First-principles data

KNaAl2Br8 in R-3; r²SCAN+rVV10; hole mass (in the ab plane) 11 m_e; hole mass (along c) 6.3 m_e
Be2CsF8Y in R32; r2SCAN meta-GGA; hole mass (in the ab plane) 30 m_e; hole mass (along c) 14 m_e